Simulation summary

crystal & symmetry & system & method & remark & result \\
\hline
hydroxylated monoclinic HfO$_2$(-111) with 2.3×10¹⁴ cm⁻² terminal and 2.3×10¹⁴ cm⁻² bridging OH groups & - & reaction O-H* + Ru(EtCp)(dmpd) → O-Ru(EtCp)* + Hdmpd (first ligand exchange; dmpd = 2,4-dimethylpentadienyl), A = 1.31 nm² per surface cell & RPBE//r2SCAN+rVV10 & r2SCAN+rVV10 missed its lab check on barriers; the saddle may be that of another motion & transition-state energy relative to the adsorbed state 1.02 eV; energy of the transition state above the separated reactants 1.47 eV; activation energy of the reverse reaction starting from the adsorbed products 0.11 eV; overall kinetic barrier for reaction and desorption (largest cumulative climb between any state and a later one) 1.98 eV \\
Si$_3$N$_4$/Al$_{0.25}$Ga$_{0.75}$N stack with interfaces on the polar Al$_{0.25}$Ga$_{0.75}$N faces & - & N atom (bonded to 2 Si at 1.64 to 1.65 Å with an angle of 151°; 3.8 Å from the defect's centre; 1.7 Å into the amorphous Si3N4 from the interface at the N face (000-1) of Al0.25Ga0.75N) at an N vacancy (charge -1; 1.4 Å into the amorphous Si3N4 from the interface at the N face (000-1) of Al0.25Ga0.75N) in a stack & PBEsol ΔSCF on HSE06 geometries & atoms' shifts narrowly missed their lab check; one small model of the interface; includes this model's interface dipole & N 1s CLS vs. the mean BE in the defect-free Al$_{0.25}$Ga$_{0.75}$N interior -1.90 eV; initial-state part of ΔE$_B$(N 1s) w.r.t. the mean E$_B$ of interior sites in Al$_{0.25}$Ga$_{0.75}$N with the defect absent -2.18 eV; final-state contribution to the N 1s binding-energy shift relative to the mean line inside defect-free Al$_{0.25}$Ga$_{0.75}$N 0.28 eV \\
reaction cyclo[C(CH$_2$CH$_3$)(SiH)CHCHCHCH]* → cyclo[C(CH$_2$CH$_3$)(Si)CHCHCHCH]* + H* on Si-terminated CoSi$_2$(111) & - & - & harmonic transition-state theory on r2SCAN+rVV10//rev-vdW-DF2 & the same calculation in rev-vdW-DF2 missed its lab check on barriers & log₁₀ of the forward rate constant k$_f$ (s⁻¹) at 200 °C 3.4; log₁₀ of the forward rate constant k$_f$ (s⁻¹) at 300 °C 5.0; log₁₀ of the forward rate constant k$_f$ (s⁻¹) at 400 °C 6.2; log10 of the backward rate constant in site⁻¹ s⁻¹ at 300 °C and unit coverages 1.2 \\
gaseous AlH & - & name: aluminium monohydride & CCSD(T)//ωB97X-D3(BJ) & - & vertical ionisation energy (VIE) 8.30 eV; adiabatic IP 8.29 eV \\
amorphous InGaZnO$_4$ (a-InGaZnO$_4$) & - & O atom (neighbours Ga at 1.94 Å (which has 5 O), In at 2.08 Å (6 O), Zn at 2.12 Å (5 O), In at 2.39 Å (6 O); 2.18 Å from the defect) at an O vacancy (charge +2; the missing O was bonded to 1 In and 3 Zn; nearest metals Zn at 2.0 Å, Zn at 2.1 Å, In at 2.3 Å, Zn at 2.6 Å and In at 3.2 Å), spectral broadening 1 eV, measured ZnO peak used as the energy calibration standard & LAK with a full core hole on r2SCAN geometries & not checked against measurements; a learned potential made the glass & σ$_{peak}$ (O K-edge absorption, 1st of 4 peaks) 1.01 Mb; O K-edge XANES peak height (absolute cross section, 2nd of 4 peaks) 1.10 Mb; O K-edge XANES peak cross-section (peak 3 of 4) 0.54 Mb; peak absorption cross section σ$_{peak}$ at the oxygen K edge (4th peak out of 4) 0.63 Mb \\
gaseous Zr(NEtMe)⁺ & - & triplet, rearranged, cation of: (ethylmethylamido)zirconium & B2GP-PLYP-D3(BJ)//ωB97X-D3(BJ) & the singlet is spin-contaminated, so the true gap is probably about twice this & singlet–triplet electronic energy gap (E$_S$ − E$_T$) 0.21 eV \\
gaseous WBr3 & - & name: tungsten tribromide & ωB97M-V//ωB97X-D3(BJ) & - & W(5d) character of the attached electron's orbital at the anion's equilibrium geometry 64 %; Br(4p) character of the attached electron's orbital at the anion's equilibrium geometry 27 %; W(6s) character of the attached electron's orbital at the anion's equilibrium geometry 4 %; root-mean-square radius of the excess electron's orbital at the optimized anion geometry 1.9 Å \\
η-AuSn$_4$ & Ccce & geometry optimized at the r²SCAN level, axis convention c < a < b & HSE06 & - & ballistic conductance per unit area across the (001) plane 0.496 ×10¹⁵ S/m²; ballistic conductance per unit area across the (100) plane 0.556 ×10¹⁵ S/m²; ballistic conductance per unit area across the (010) plane 0.503 ×10¹⁵ S/m²; ballistic conductance per unit area across the (110) plane 0.558 ×10¹⁵ S/m²; ballistic conductance per unit area across the (101) plane 0.527 ×10¹⁵ S/m²; ballistic conductance per unit area across the (011) plane 0.508 ×10¹⁵ S/m² \\
the reaction Al(CH3CH(CH3)O)(CH3)2* → Al(CH3CH(CH3)O)(CH3)* + CH3* on Al-terminated Al3Ti(110) & - & - & harmonic transition-state theory on optB88-vdW//rev-vdW-DF2 & the same calculation in rev-vdW-DF2 missed its lab check on barriers; no saddle, as the path falls straight to the products; a reactant or product has no intact minimum & log10 of the backward rate constant in site⁻¹ s⁻¹ at 300 °C and unit coverages 11.2 \\
gas-phase dissociative ionization e⁻ + AlMe3(NCMe) → AlMe3⁺ + MeCN + 2 e⁻ & - & NCMe: acetonitrile & ωB97M-V//ωB97X-D3(BJ) & not checked against measurements & thermodynamic threshold energy at 0 K 9.60 eV \\
a-In–Ga–Zn–O with cation ratio In:Ga:Zn = 3:1:1 & - & In atom (bonded to 6 O; 3.12 Å from the defect) at interstitial H (charge -1; as a hydroxyl; nearest metals In at 2.7 Å, In at 2.8 Å, In at 2.9 Å, In at 3.0 Å and Zn at 3.1 Å) & r2SCAN & not checked against measurements; a learned potential made the glass; metals trap two of the electrons, and in HSE06 such forms are almost never as stable as charge +1; includes a lasting rearrangement of the glass; without the cell's charged background, about 0.2 eV higher per unit of positive charge; with the core hole its sign may differ & initial-state ΔBE(In 1s) vs. the In mean in the defect-free film 0.27 eV; initial-state In 1s core-level binding energy shift relative to the same atom in the defect-free structure 0.03 eV \\
rutile TiO$_2$ & P4$_2$/mnm & Ga replacing Ti (Ga$_{Ti}$), charge 0, spin 1/2, about C1 symmetry, nucleus: O with 3 Ti at 1.92 to 2.04 Å, 2.74 Å from the atom with the most spin, mean of 2 alike & HSE06 & - & p-projected spin magnetization within the atom's PAW sphere 0.018 electrons \\